First-principles data

Task: estimate the DD-PBE0 on HSE06 geometries result for a pair made of a S dopant on an O site and a W dopant on a Hf site in baddeleyite-type HfO2 (charge -1, spin 3/2, on the O site with 3 Hf at a mean 2.08 Å, about C1 symmetry, nucleus: O with 1 W at 2.08 Å and 3 Hf at 2.08 to 2.19 Å, 2.08 Å from the atom with the most spin).
Answer: ¹⁷O A_iso -0.84 MHz, ¹⁷O anisotropic hfi parameter (A∥ − a)/2 1.86 MHz, nuclear quadrupole coupling constant of ¹⁷O -1.37 MHz and site spin magnetisation (Voronoi-cell integration) 0.112 electrons

Q: What does r2SCAN+rVV10 give for a lone Pb atom on free-standing graphene with a N–O alternately co-doped double vacancy (4 rim atoms substituted) (at the energy maximum along the penetration reaction coordinate)?
A: The absolute out-of-plane displacement from the sheet mid-plane is 0.26 angstrom, the electrons lost by Pb according to Bader charge analysis is 1.27 e, the Hirshfeld-partitioned spin magnetization on Pb is 0.00 Bohr magnetons, the net spin moment is 0.0 Bohr magnetons, the d_min(Pb–N) is 2.27 angstrom and the d_min(Pb–C) is 2.34 angstrom.

Task: estimate the ωB97M-V//r2SCAN+rVV10 result for the reaction Sn* + 4 F* + THF(g) → Sn vacancy + SnF4(THF)(g) at a top Sn atom (originally bonded to 5 O and 1 F) on fluorinated rutile SnO2(110) slab with 9.3 surface F per nm² (1.29 nm² surface cell) (remark: not checked against measurements; sensitive to the slab's thickness).
Answer: overall reaction energy, normalised to the number of atoms removed 4.86 eV

Q: What does HSE06 (relaxed in HSE06) + transition-state theory with r2SCAN prefactors give for hydrogen interstitial defect in a-In-W-O, In/W = 14/1 (mean over samples) (remark: a learned potential made the glass; the activation energy is too high, to judge by measurements on In-Ga-Zn oxides)?
A: The base-10 logarithm of the defect diffusivity in cm²/s at 100 °C, Fermi energy at the conduction band edge, with trapping at charge -1 is -18.1, the base-10 logarithm of the defect diffusivity in cm²/s at 200 °C, Fermi energy at the conduction band edge, with trapping at charge -1 is -14.7, the base-10 logarithm of the defect diffusivity in cm²/s at 300 °C, Fermi energy at the conduction band edge, with trapping at charge -1 is -12.4 and the base-10 logarithm of the defect diffusivity in cm²/s at 400 °C, Fermi energy at the conduction band edge, with trapping at charge -1 is -10.8.

Task: estimate the DFT (PBEsol) result for the band of the bend of OH bonded to two Al (the highest in wavenumber of 3 such; 2 modes per cell) at the reacting site before the step O-H* + HfCl4 → O-HfCl3* + HCl on amorphous Al2O3 slab bearing 7.2 OH per square nanometer of surface (cell area 1.1 nm²) (remark: not checked against measurements; one small patch, and a learned potential made the glass; other bonds also changed, which the equation doesn't show).
Answer: IR intensity per cell with the field normal to the surface 30 km/mol

Task: estimate the ωB97M-V//ωB97X-D3(BJ) result for the gas-phase formation of NbHI4 and SiI(CH3)3 from NbI5 and SiH(CH3)3 via ligand exchange (remark: not checked against measurements).
Answer: activation enthalpy ΔH‡ at 298 K for the singlet pathway from isolated reactants 25.8 kJ mol⁻¹

Q: What does DFT (PBEsol) give for the band of the C-C stretch of CH3 bonded to C (mixed with the N-C stretch of CH2 bonded to C and N; the 3rd highest in wavenumber of 3 such; 2 modes per cell) at the reacting site after the step Si-H* + Hf(NEtMe)4 → Si-Hf(NEtMe)3* + HNEtMe on Si(100)-(2×1):H with one H bonded to each Si of every dimer (cell area 1.2 nm²) (remark: not checked against measurements; the product may have lower forms)?
A: The IR intensity per cell with the field normal to the surface is 3.7 km/mol.

Q: What does r2SCAN meta-GGA give for θ-CuAl2(001) (Al-terminated)/α-quartz SiO2(0001) (O-terminated) CSL interface with Ru in place of Al (areal solute density 1/1.08 nm⁻², commensurate 3:5 surface cells, θ = 15°, ε(SiO2) = 3.5%, -0.4%) (remark: not checked against measurements; an idealized interface, with no sites tried inside the SiO2; the partner has distorted; a lower, rearranged form isn't counted; may depend strongly on the coverage; the conductor would break within itself first; the fracture surfaces are metastable; the bare oxygen-rich face may have a lower form)?
A: The E_seg,FS (substitutional site in bulk CuAl2, solute on the CuAl2 fracture surface, negative if favourable) is -0.37 eV.

Task: estimate the harmonic transition-state theory on RPBE//rev-vdW-DF2 result for Si3H8* → SiH3SiH2* + SiH3* on Nb-precovered, Si-terminated NbSi2(10-12) (16.9 Nb/nm²) (surface cell area 1.53 nm²) (remark: the surface itself rearranges; the layer rearranges into a lower form than its reference; an adsorbed state may be short-lived; the layer is metastable; only an estimate, as no saddle converged; may be too fast, as any rise to the separated fragments isn't counted; a reactant or product has no intact minimum).
Answer: log10 k_b (s⁻¹ per site, unit coverages) at 300 °C -8.7

Q: What does HISS give for a pair made of an O dopant on a N site and a N vacancy defect in beta-Si3N4 (space group P63/m) (3-fold Si-coordinated N site (mean distance 1.73 Å) and 3-fold Si-coordinated N site (mean distance 1.74 Å), total magnetic moment 1 μB for q = +1 and 0 μB for q = 0) (remark: one charge is never the lowest (negative U); such barriers missed their lab check, and real ones can be far lower)?
A: The Marcus barrier for electron capture in charge state +1 is 2.36 eV, the classical thermal barrier for hole capture from the 1D configuration-coordinate model, starting charge state 0 is 0.33 eV and the Marcus hole-capture barrier, q = 0 is 0.23 eV.

Q: What does HSE06 hybrid DFT give for Co on Si's site in Si2N2O (space group Cmc21) (charge -2, spin 3/2, about C1 symmetry, nucleus: Si with 1 O at 1.64 Å and 3 N at 1.64 to 1.74 Å, 2.98 Å from the atom with the most spin) (remark: the isotropic part lacks core polarization)?
A: The weakest principal silicon-29 hyperfine coupling is -0.20 MHz, the intermediate-magnitude principal value of the ²⁹Si hyperfine tensor is -0.66 MHz and the largest-magnitude principal value of the ²⁹Si hyperfine tensor is -1.96 MHz.

Q: What does binary-encounter-Bethe (BEB) theory on G0W0 levels//ωB97X-D3(BJ) give for gaseous ReCl3 (name: rhenium trichloride) (remark: not checked against measurements)?
A: The total ionization cross section at an incident electron energy of 70 eV is 15.8 Å², the total ionization cross section at an incident electron energy of 100 eV is 15.1 Å², the total ionization cross section at an incident electron energy of 200 eV is 11.7 Å², the total ionization cross section at an incident electron energy of 500 eV is 6.75 Å² and the total ionization cross section at an incident electron energy of 1000 eV is 4.06 Å².

Task: estimate the r2SCAN+rVV10//rev-vdW-DF2 result for NH2 adsorbed on Mo(110) precovered with 3.6 PF3 per nm² (1.12 nm² cell) (remark: the same calculation in rev-vdW-DF2 missed its lab check on clean surfaces).
Answer: E_form using NH3 gas and H2 gas as references -1.37 eV and weakening of adsorption relative to the clean surface (positive if weaker) -0.07 eV

Q: What does ωB97M-V//ωB97X-D3(BJ) give for the gas-phase dissociative electron attachment e⁻ + AsMe2(NHtBu) → AsMe(NHtBu)⁻ + CH3 (remark: not checked against measurements)?
A: The thermodynamic threshold (T = 0 K) is 1.95 eV.

Task: estimate the transition-state theory on r2SCAN+rVV10 result for the reaction AlMe2(OiPr) → AlMe(OiPr)* + Me* (dissociative adsorption) on Cu(111) clean surface (0.88 nm² surface cell) (remark: this method missed its lab check on barriers).
Answer: log₁₀ of the first-order rate constant for reaction from the adsorbed state, in s⁻¹, at 100 °C 8.4, log₁₀ of the first-order rate constant for reaction from the adsorbed state, in s⁻¹, at 200 °C 9.3, log₁₀ of the first-order rate constant for reaction from the adsorbed state, in s⁻¹, at 300 °C 9.9 and log₁₀ of the first-order rate constant for reaction from the adsorbed state, in s⁻¹, at 400 °C 10.3

Task: estimate the r2SCAN+rVV10 result for a loss peak (mostly the C-H stretch of CH3 bonded to two Rh; the lower in wavenumber of 2 such) in the infrared difference spectrum (after less before, reacting groups only, field normal to the surface, 20 cm-1 line width) of the step Me* + H* → CH4 (earlier: CH4 dissociates at a bond to H) on clean Rh(111) surface (cell area 1.0 nm²) (remark: not checked against measurements; the product may have lower forms).
Answer: IR intensity loss per cell (equivalent single line of the same peak height) 1.7 km/mol

Q: What does r2SCAN+rVV10//rev-vdW-DF2 give for the reaction SiH2Cl2* → SiHCl2* + H* on Si-terminated MnP-type RhSi(011) (axes b < a < c) precovered with 4.4 PF3 per nm² (surface cell area 1.58 nm²) (remark: not checked against measurements)?
A: The ΔE_rxn (species adsorbed separately) is -0.45 eV.

Q: What does optB88-vdW on rev-vdW-DF2 geometries give for an ordered monolayer of the thiol C12H23F3S (R-SH → RS* + ½ H2, R = 12,12,12-trifluorododecyl) on bare Ta(110) surface (1-molecule cell, 4.35 molecules/nm²) (remark: not checked against measurements)?
A: The monolayer formation energy per molecule from the uncoated substrate and the vapor (negative values favorable) is -4.09 eV.

Task: estimate the RPBE//rev-vdW-DF2 result for the reaction AlHCl2* → AlHCl* + Cl* on Al-terminated Ni2Al3(10-11).
Answer: intrinsic activation energy of the surface step, from the adsorbed reactant 0.31 eV and E_a,app (from the gas-phase reactant) -1.39 eV

Q: What does DD-PBE0 on HSE06 geometries give for Tc on Ga's site in β-Ga2O3 (space group C2/m) (charge +3, spin 1/2, on the Ga site with 4 O at a mean 1.84 Å, about Cs symmetry, nucleus: Ga with 4 O at 1.81 to 1.97 Å, 3.16 Å from the atom with the most spin, mean of 2 alike) (remark: the isotropic part lacks core polarization)?
A: The isotropic hf interaction constant a of ⁶⁹Ga is 29.0 MHz and the b(⁶⁹Ga) (axial hf term, A∥ = a + 2b) is 4.18 MHz.

Q: What does PBEsol ΔSCF on r2SCAN+rVV10 geometries give for an N atom (in C4H12HfN2; bonded to 2 C and Hf; one of 2 alike) of the adsorbed product of the step O-H* + O-Hf(NMe2)3* → (O)2Hf(NMe2)2* + HNMe2 (earlier: Hf(NMe2)4 binds at O-H and loses NMe2 as HNMe2) on amorphous Ta2O5 bearing 4.7 OH groups per square nanometer (surface coverage 0.79 nm⁻²) (remark: its lab check passed, but had no case like this; one small patch, and a learned potential made the glass; the surface is metastable, as it has a lower form; the product may have lower forms)?
A: The N 1s core-level binding energy (CLBE, from the surface's pre-adsorption vacuum level, aligned to one measured peak) is 402.74 eV.

Task: estimate the harmonic transition-state theory on r2SCAN+rVV10//rev-vdW-DF2 result for the reaction SiHCl3* → SiCl3* + H* on Ru/Si-terminated CsCl-type RuSi(110) with 3.1 PF3 per nm² preadsorbed (surface cell area 0.97 nm²) (remark: the same calculation in rev-vdW-DF2 missed its lab check on clean surfaces' barriers; may be too fast, as any rise to the separated fragments isn't counted).
Answer: 200 °C forward rate constant, log10(k/s⁻¹) 9.9, 300 °C forward rate constant, log10(k/s⁻¹) 10.1, 400 °C forward rate constant, log10(k/s⁻¹) 10.3 and log10 of the reactive uptake coefficient at 300 °C, excluding site blocking by the layer -1.8

Task: estimate the HSE06 on r2SCAN geometries result for an O atom (of a hydroxyl; neighbours In at 2.17 Å (which has 6 O), In at 2.18 Å (6 O); H at 0.979 Å; 0.98 Å from the defect) at interstitial H (charge -1; as a hydroxyl; nearest metals Ga at 2.6 Å, Ga at 2.7 Å, In at 2.7 Å, In at 2.8 Å and In at 3.2 Å) in a-InGaZnO (In:Ga:Zn = 3:1:1) (remark: such values missed their lab check; a learned potential made the glass; metals trap two of the electrons, and in HSE06 such forms are almost never as stable as charge +1).
Answer: ¹⁷O quadrupole coupling constant (C_Q) -5.50 MHz and asymmetry parameter of the nuclear quadrupole interaction 0.32

Task: estimate the ωB97M-V/SMD//B3LYP-D4 result for the aqueous cleavage of the Si-H bond of Si-H at a corner of a ten-atom cage cut from silicon and capped with H, as on a (111) face (a cluster model of silicon) by OH⁻ with N(CH3)4⁺ (3 further explicit waters, etchant at 1 mol/L, its parts already together, associative path) (remark: this method missed its lab check; the change with temperature is unreliable).
Answer: activation free energy at 80 °C (largest rise from the reactants or any earlier minimum) 81.2 kJ mol⁻¹ and log10 of the reaction rate per bond in 1/s from the Eyring equation at 80 °C with the preassociated etchant complex at 1 M 0.9

Q: What does DFT (PBEsol) give for the Si→Ti substitution at the coincident-site-lattice interface of C54 TiSi2(001) and TiN(111) with N termination (antisite density one per 1.38 nm², 7:19 coincidence cell, 4.2° rotation, TiN strained by -3.1% and -3.6%, cell setting with a shortest and c longest) (remark: the same calculation in r2SCAN missed its lab check; an idealized interface, with no sites tried inside the TiN; the fracture surfaces are metastable; the conductor would break within itself first)?
A: The Rice–Wang strengthening energy per antisite atom on the TiN fracture surface (positive if strengthening, negative if embrittling) is -2.18 eV.

Task: estimate the ωB97M-V//ωB97X-D3(BJ) result for the isolated-molecule dissociation Y(iPr)Cl2 → YCl2 + iPr (remark: not checked against measurements).
Answer: BDE at 0 K 2.66 eV

Task: estimate the r2SCAN meta-GGA result for Be-doped InAlP2 (P-4m2, 6.25% of Al sites substituted, 6.8×10²⁰ cm⁻³) (ordered alloy phase, periodic dopants in the neutral charge state, lattice vectors of the r2SCAN-relaxed undoped host) (remark: not checked against measurements).
Answer: mean linear strain ε_lin if the fixed-cell constraint were released -0.249 %, (c − c₀)/c₀ expected on cell optimisation -0.017 %, relative linear expansion perpendicular to c expected on cell optimization -0.366 %, linear lattice dilation per unit dopant density -3.66 Å^3 and computed lattice-strain component of ΔE_g upon doping -0.025 eV

Task: estimate the r2SCAN meta-GGA result for the 11 non-hydroxyl O atoms (those within 4 Å of the defect) at interstitial H (charge -1; as a hydroxyl; nearest metals Zn at 2.3 Å, Zn at 2.4 Å, Zn at 2.5 Å, In at 2.9 Å and Zn at 2.9 Å) in a-InGaZnO (In:Ga:Zn = 5:1:6) (remark: not checked against measurements; a learned potential made the glass; it may ionize in a larger cell; metals trap two of the electrons, and in HSE06 such forms are almost never as stable as charge +1; includes a lasting rearrangement of the glass; without the cell's charged background, about 0.2 eV higher per unit of positive charge).
Answer: site-averaged initial-state O 1s CLBE shift relative to the same sites without the defect -0.13 eV

Q: What does LAK on r2SCAN geometries give for an O atom (bonded to 1 In and 2 Ga at 1.86 to 2.18 Å) in amorphous oxide of In and Ga in the atomic ratio 1:2 (undefected host, quenched structure no. 7) (remark: such values missed their lab check; a learned potential made the glass)?
A: The ¹⁷O quadrupole coupling constant (C_Q) is 4.86 MHz.

Q: What does harmonic transition-state theory on RPBE//rev-vdW-DF2 give for the surface reaction CH2CCHCC* → CH2CCH* + C2* on η2 CuAl(001) (Al/Cu termination, b < c < a setting) (remark: the surface itself rearranges)?
A: The 200 °C forward rate constant, log10(k/s⁻¹) is -7.5, the 300 °C forward rate constant, log10(k/s⁻¹) is -4.0, the 400 °C forward rate constant, log10(k/s⁻¹) is -1.5 and the log10 k_b (s⁻¹ per site, unit coverages) at 300 °C is 3.0.

Q: What does HSE06 on r2SCAN geometries give for an O atom (bonded to 1 Ga and 3 Zn; 3.61 Å from the defect) at interstitial H (charge +1; as a hydroxyl; nearest metals Zn at 2.3 Å, Zn at 2.4 Å, Ga at 2.5 Å, Zn at 2.5 Å and Zn at 2.5 Å) in amorphous oxide of Ga and Zn in the atomic ratio 1:2 (remark: such values missed their lab check; a learned potential made the glass; the sign means little, as η is near 1)?
A: The ¹⁷O quadrupole coupling constant (C_Q) is -3.70 MHz.

Q: What does r2SCAN meta-GGA give for InSb (F-43m) at a substitutional Cd doping level of 4.5×10²⁰ cm⁻³ (In-site dopant fraction x = 3.12%) (periodic dopant array, charge state q = 0, cell fixed to the undoped r2SCAN+rVV10 lattice, no SOC) (remark: not checked against measurements)?
A: The ε_v − ε_F is 0.195 eV and the depth of the Fermi level below the CBM is 0.306 eV.